DFT results

[rev-vdW-DF2] WSeTe (P-6m2), ε_biax = -0.5% in the (0001) plane: ΔE vs. the undeformed cell = 0.725 meV atom⁻¹, mean biaxial stress (tension positive) = -0.965 GPa
[PBEsol] InLi2Sb (P4/mmm), +2.4% biaxial strain parallel to (001), zero out-of-plane strain (remark: doubtful: the k-mesh, or the interpolation on it, may be too coarse): ΔE vs. the undeformed cell = 5.927 meV atom⁻¹, mean biaxial stress (tension positive) = 2.131 GPa
[PET-MAD-S 1.6 (machine-learned potential)] 4H-ZnS (P63mc), +1.6% biaxial strain in the (0001) plane: ΔE vs. the undeformed cell = 4.673 meV atom⁻¹, mean biaxial stress (tension positive) = 2.345 GPa
[PW91] 4H-Ge (P63/mmc), ε_biax = -2% in the (0001) plane: ΔE vs. the undeformed cell = 9.162 meV atom⁻¹, mean biaxial stress (tension positive) = -3.160 GPa
[PBE] Al2CS (R3m), +0.5% [1-100] uniaxial strain: ΔE vs. the undeformed cell = 0.179 meV atom⁻¹, uniaxial tensile stress (negative in compression) = 0.931 GPa
[PBEsol] ScGe2SbSe5, nanosheet, biaxial in-plane strain ε = -3%: ΔE vs. the undeformed cell = 15.59 meV atom⁻¹, average in-plane stress (tensile positive) = -5.810 N/m
[PET-OMat-S (machine-learned potential)] HfZr3O8 (P-4m2), +2% biaxial strain parallel to (001), zero out-of-plane strain: ΔE vs. the undeformed cell = 15.43 meV atom⁻¹, mean biaxial stress (tension positive) = 10.24 GPa
[PBEsol] AlInCdO4 (R3m), ε_biax = +1.6% in the (11-20) plane: ΔE vs. the undeformed cell = 4.545 meV atom⁻¹, mean biaxial stress (tension positive) = 3.912 GPa
[GFN1-xTB (tight binding)] MoSSe (P-6m2), shear strain of +6.75% between the [1-100] and [0001] directions (remark: doubtful: it relaxed to a cell whose proportions differ from the given one's by over 8%): ΔE vs. the undeformed cell = 1.227 meV atom⁻¹, shear component of the stress tensor = 0.176 GPa
[rigid-ion Morse (force field)] tetragonal perovskite SnSrO3, uniaxially strained by +2.25% along [001], zero transverse strain: ΔE vs. the undeformed cell = 5.714 meV atom⁻¹, uniaxial tensile stress (negative in compression) = 5.838 GPa
[PET-OMat-S (machine-learned potential)] Pt3V (Pm-3m), ε_biax = -0.5% in the (111) plane: ΔE vs. the undeformed cell = 1.025 meV atom⁻¹, mean biaxial stress (tension positive) = -2.214 GPa
[MACE-MPA-0 (machine-learned potential)] SnCdAg2 (P3m1), ε_biax = -1.5% in the (10-10) plane: ΔE vs. the undeformed cell = 1.252 meV atom⁻¹, mean biaxial stress (tension positive) = -0.756 GPa
[LDA] NbS2Cl2 (C2/m), -2.4% [100] uniaxial strain: ΔE vs. the undeformed cell = 2.696 meV atom⁻¹, uniaxial tensile stress (negative in compression) = -1.887 GPa
[PBE+D3(BJ)] chalcopyrite ZnGeAs2 (I-42d), uniaxially strained by -3% along [001], zero transverse strain: ΔE vs. the undeformed cell = 6.693 meV atom⁻¹, uniaxial tensile stress (negative in compression) = -3.179 GPa
[MACE-MPA-0 (machine-learned potential)] CrAgO2 (C2/m), -3% biaxial strain parallel to (100), zero out-of-plane strain (remark: doubtful): ΔE vs. the undeformed cell = 31.38 meV atom⁻¹, mean biaxial stress (tension positive) = -14.01 GPa
[PET-MAD-S 1.6 (machine-learned potential)] cuprite (Cu2O), +3% biaxial strain parallel to (111), zero out-of-plane strain: ΔE vs. the undeformed cell = 17.60 meV atom⁻¹, mean biaxial stress (tension positive) = 6.942 GPa
[PET-OMat-S (machine-learned potential)] Al4Cu2NiPt (Pmmm), ε_biax = -1% in the (001) plane: ΔE vs. the undeformed cell = 0.754 meV atom⁻¹, mean biaxial stress (tension positive) = -0.884 GPa
[PET-OMAD-S+D3(BJ) (machine-learned potential)] FeOCl-type TiNBr, ε_biax = +0.75% in the (001) plane: ΔE vs. the undeformed cell = 1.355 meV atom⁻¹, mean biaxial stress (tension positive) = 1.695 GPa
[MACE-MPA-0 (machine-learned potential)] VZrSiGe (Pmm2), ε_biax = -1.2% in the (001) plane (remark: doubtful: it relaxed to a cell whose proportions differ from the given one's by over 8%): ΔE vs. the undeformed cell = 2.624 meV atom⁻¹, mean biaxial stress (tension positive) = -2.036 GPa
[SevenNet-0 (machine-learned potential)] NbTa3ZrHfC6 (Cm), +2.25% [001] uniaxial strain: ΔE vs. the undeformed cell = 5.585 meV atom⁻¹, uniaxial tensile stress (negative in compression) = 6.812 GPa
[PBE] BaFe2Al9 (P6/mmm), -1% biaxial strain in the (0001) plane: ΔE vs. the undeformed cell = 1.747 meV atom⁻¹, mean biaxial stress (tension positive) = -1.574 GPa
[PET-OMat-S (machine-learned potential)] SnPbCs4Se6 (Cm), +3% biaxial strain parallel to (001), zero out-of-plane strain: ΔE vs. the undeformed cell = 4.869 meV atom⁻¹, mean biaxial stress (tension positive) = 0.545 GPa
[PBEsol] Bi3SbTe6, sheet, +0.5% uniaxial strain along a shortest lattice vector: ΔE vs. the undeformed cell = 0.103 meV atom⁻¹, uniaxial stress (tension positive) = 0.265 N/m
[MACE-MPA-0 (machine-learned potential)] NiKNaF4 (I4mm), ε_biax = -1.2% in the (001) plane: ΔE vs. the undeformed cell = 1.215 meV atom⁻¹, mean biaxial stress (tension positive) = -1.132 GPa
[PBE+D3(BJ)] MoW3S8 (P-6m2), +0.5% [1-100] uniaxial strain: ΔE vs. the undeformed cell = 0.315 meV atom⁻¹, uniaxial tensile stress (negative in compression) = 1.157 GPa
[LDA] YLaO3 (P-3m1), ε_biax = +3.6% in the (0001) plane: ΔE vs. the undeformed cell = 24.43 meV atom⁻¹, mean biaxial stress (tension positive) = 7.276 GPa
[PBEsol] Ga2NAs (P3m1), -1.2% biaxial strain in the (0001) plane: ΔE vs. the undeformed cell = 3.051 meV atom⁻¹, mean biaxial stress (tension positive) = -2.447 GPa
[PET-MAD-S 1.6 (machine-learned potential)] Zr2La2O7 (Fd-3m), -2% [110] uniaxial strain: ΔE vs. the undeformed cell = 4.181 meV atom⁻¹, uniaxial tensile stress (negative in compression) = -4.730 GPa
[PBEsol] Zn4MgO5 (Cm), ε_biax = +0.5% in the (100) plane: ΔE vs. the undeformed cell = 0.289 meV atom⁻¹, mean biaxial stress (tension positive) = 0.927 GPa
[MACE-MPA-0 (machine-learned potential)] HfCr2CN2 (I4/mmm), shear strain of +4.5% between the [110] and [001] directions (remark: not the ground state): ΔE vs. the undeformed cell = 2.114 meV atom⁻¹, shear component of the stress tensor = 2.246 GPa
[Tersoff (force field)] GeSi2 (I-4m2), -1% [001] uniaxial strain: ΔE vs. the undeformed cell = 0.663 meV atom⁻¹, uniaxial tensile stress (negative in compression) = -1.013 GPa
[PBEsol] AlIn2Cu3O6 (C2/m), ε_biax = +4.5% in the (010) plane (remark: doubtful): ΔE vs. the undeformed cell = 47.52 meV atom⁻¹